{"formula": "AlZnAsSe", "sg": "R3m", "xc": "r2SCAN+rVV10", "flatness of the crystal's equilibrium form": 1, "Wulff-shape surface energy Σγ_hkl A_hkl/ΣA_hkl [J/m2]": 0.776, "sphericity (Wulff construction)": 0.90}
{"formula": "Zn2CdTeSe2", "sg": "Cmc2_1", "xc": "r2SCAN+rVV10", "flatness of the crystal's equilibrium form": 1.02, "surface area fraction of the dominant form on the equilibrium crystal shape [%]": 24, "Wulff-shape surface energy Σγ_hkl A_hkl/ΣA_hkl [J/m2]": 0.488, "formation energy ΔE_f for a 5 nm crystallite [eV/atom]": -0.588}